DFT results

According to rev-vdW-DF2, the CHCN adsorbate on Ni(111) (remark: this method missed its lab check) has a formation energy (against CH4(g), NH3(g) and H2(g)) of 3.38 eV.

According to r2SCAN+rVV10//rev-vdW-DF2, the reaction Al(CH3)(Cp)* → Al(Cp)* + CH3* on Al/Co-terminated CoAl(110) (remark: the same calculation in rev-vdW-DF2 missed its lab check; the slab's lower magnetic state isn't used) has an activation barrier from the adsorbed reactant of 1.09 eV.

According to PBEsol (partly with r2SCAN force constants) + T-matrix and Boltzmann transport, Zn on Al's site in AlSb [F-43m] (charge -1, no free-carrier scattering, 1e20 defects/cm³) (remark: the same calculation in r2SCAN missed its lab check on dopants that give free carriers) has a mean phonon-defect scattering rate from the mass change alone (0.5 THz) of 0.0087 ns⁻¹, a mean phonon-defect scattering rate from the mass change alone (1 THz) of 0.23 ns⁻¹, a mean phonon-defect scattering rate from the mass change alone (1.5 THz) of 4.3 ns⁻¹, a mean phonon-defect scattering rate from the mass change alone (2 THz) of 7.2 ns⁻¹ and a mean phonon-defect scattering rate from the mass change alone (3 THz) of 1.8 ns⁻¹.

At the DFT-r2SCAN level, an In atom (bonded to 6 O; 3.53 Å from the defect) at interstitial H (charge +1; as a hydroxyl; nearest metals Zn at 2.4 Å, In at 2.4 Å, In at 2.7 Å, In at 2.8 Å and In at 3.0 Å) in amorphous In-Ga-Zn-O (In:Ga:Zn = 4:2:3) (remark: not checked against measurements; a learned potential made the glass; without the cell's charged background, about 0.2 eV higher per unit of positive charge; with the core hole its sign may differ) shows an initial-state In 1s binding-energy shift (relative to its element's mean in the defect-free film) of -0.10 eV and an initial-state In 1s binding-energy shift (relative to the same atom without the defect) of 0.10 eV.

According to r2SCAN+rVV10, the reaction SiMe3Cl → SiMe3* + Cl* (SiMe3Cl = chlorotrimethylsilane) on non-crystalline Al2O3 with 7.2 surface OH groups per square nanometer (1.11 nm² supercell) (remark: one patch of a glass that a learned potential made; the slab has a lower form) has a Bader charge of the reacting Al atom at the transition state of 2.59 e, a Bader charge of the reacting O atom at the transition state of -1.44 e, a Bader charge of the reacting Si atom at the transition state of 2.92 e and a Bader charge of the reacting Cl atom at the transition state of -0.79 e.

According to rev-vdW-DF2, a 2-atom ruthenium cluster supported on β-Si3N4(10-10) bearing 4.5 NH2 and 4.5 NH per square nanometre (lowest-lying isomer found, unreacted with the support) (remark: the same calculation in r2SCAN+rVV10 missed its lab check; a lower flat form between the capping groups may have been missed) has an energy per atom relative to the bulk metal of 4.13 eV and a binding energy per atom against free atoms (positive if bound) of 3.03 eV.

At the r2SCAN+rVV10 level, cubic rocksalt (B1) GaN with zinc and hafnium substituting 12.5% and 12.5% of the cations, respectively (zero external stress, random alloy modelled by one Ga36Zn6Hf6N48 SQS) (remark: this method missed its lab check) shows an energy relative to the wurtzite phase of 590.7 meV per formula unit.

According to ωB97M-V/C-PCM//B3LYP-D4, aqueous Si–F bond cleavage in Si(OH)3-F by H2O with the assistance of H3PO4 (associative pathway, 3 additional explicit waters, etchant concentration 1 mol/L) (remark: this method missed its lab check) has a Gibbs energy barrier at 25 °C (largest rise from the reactants or any minimum reached first) of 79.7 kJ/mol and a log10 of the Eyring rate per bond in s⁻¹ (25 °C, 1 mol/L of etchant) of -1.2.

According to r2SCAN on r2SCAN+rVV10 geometries, intact adsorbed H2O on clean (110) surface of NiAl (adsorption density 1.08 nm⁻²) has a work function with the adsorbate of 4.07 eV.

At the HSE06 ΔSCF on r2SCAN+rVV10 geometries level, a surface O atom (bonded to 3 Hf, and to Hf of the adsorbate; 3.6 Å below the adsorbate-free surface's top heavy atom; one of 2 alike) beside intact adsorbed Hf(OMe)4 on non-crystalline HfO2 carrying 6.7 OH per nm² of surface (adsorption density 0.84 nm⁻²) (remark: its lab check passed, but had no case like this; one small patch, and a learned potential made the glass) shows a core-level O 1s binding energy (from the vacuum level of the adsorbate-free surface, calibrated to one measured line) of 534.77 eV and a core-level O 1s binding-energy shift (relative to the substrate's own line) of 0.42 eV.

At the DFT-PBEsol level, HfO2 in the antipolar Pbca structure, dual-substituted on the cation sublattice with 6.25% Y and 6.25% Ta (zero external stress, random alloy modelled by one Hf28Y2Ta2O64 SQS) (remark: not checked against measurements) shows an energy relative to the polar Pca21 phase of -16.1 meV per formula unit.

At the r2SCAN+rVV10 on r2SCAN geometries level, amorphous Zn2SiO4 with one added Mo atom (in charge state +4, E_F = (E_VBM + E_CBM)/2, averaged over the most favourable site per cell) (remark: not checked against measurements; a learned potential made the glass) shows a solution energy (against bulk Mo) of 0.43 eV and a solution energy (against a free Mo atom) of -5.56 eV.